DFT results

crystal, space group, case, theory, remark, surface energy [J/m^2]
Ca₂Pd₃Ag₁₄ (101̄4), R3̄m, -, DFT (r2SCAN), -, 1.03
VO2F, Cc, (11-1) surface, r²SCAN+rVV10, -, 0.62
Ho₅Pt₄ (021), Pnma, -, DFT (r2SCAN), -, 1.19
TiGe₂Si₉N₁₆ (101̄), Pm, -, DFT (r2SCAN), may be polar, 2.53
Ca₃IrN (110), Cmcm, -, DFT (r2SCAN), -, 0.70
ordered Ba₁.₅Sr₀.₅Si (001), P2₁/m, -, DFT-PBEsol, -, 0.51
Hf₂TiO₆ (110), C2/c, -, r²SCAN+U, -, 1.28
C-type Pr₂O₃ (111), -, -, DFT (r2SCAN), -, 0.89
Fe2P-type Mn2P, P-62m, (11-21) surface, DFT (r2SCAN), -, 1.37
La2TaVO6, P21/c, (11-2) surface, DFT (r2SCAN), -, 0.98
In₂HfBr₆ (210), Fm3̄m, -, DFT (r2SCAN), perhaps lowered by a distortion, 0.06
KSc₃O₅ (001), C2/m, -, r²SCAN+rVV10, -, 1.08
Ti5Fe2Ru8Sn2Si3, R-3m, (01-12) surface, r²SCAN+rVV10, -, 2.95
Al3F11, C2/m, (20-1) surface, DFT (r2SCAN), -, 1.18
La₂Ce₂O₇ (111), Fd3̄m, -, DFT (r2SCAN), may be polar, 1.10
Pb₂P₂S₆ (101̄), P2₁/c, -, DFT (r2SCAN), -, 0.17
Be₄PoTe₃ (110), Pmn2₁, -, r²SCAN+rVV10, -, 0.51
PtAlSn, F-43m, (100) surface, DFT-PBEsol, -, 1.30
Y₂AgSiAs (011̄8), R3m, -, DFT (r2SCAN), -, 1.19
PbSb2O6-type SrSb₂O₆ (112̄2), -, -, DFT (r2SCAN), -, 1.08
HgZnBeTe₃ (310), C222₁, -, r²SCAN+rVV10, -, 0.40
Ba₄ThHf₃O₁₂ (210), P4/mnc, -, DFT (r2SCAN), -, 1.25
LiCr₄N₅ (101̄4), R3̄m, -, DFT (r2SCAN), -, 1.66
V₆Mo₅Ru (100), Immm, -, DFT (r2SCAN), -, 2.98
LaY₃Se₄ (101̄3), P6₃/mmc, -, r²SCAN+rVV10, -, 0.98
La2Pd6B, R-3m, (0001) surface, DFT (r2SCAN), -, 1.18
MgTe (201), P4₂/mnm, -, DFT (r2SCAN), -, 0.35
Y₈AlSi₂O₁₆(AsO₄), P1, (010) surface plane, DFT (r2SCAN), may be polar, 1.34
HfW₂B₃ (102), Pnma, -, DFT (r2SCAN), -, 2.88
La₃Mg₃Ni₂Ag (303̄1), P6̄2m, NSP calculation, DFT-PBEsol, -, 0.99
PtSiS (201), P2₁3, -, r²SCAN+rVV10, may be polar, 1.77
Cu₃TaSeS₃ (101̄1), R3m, -, DFT (r2SCAN), -, 0.49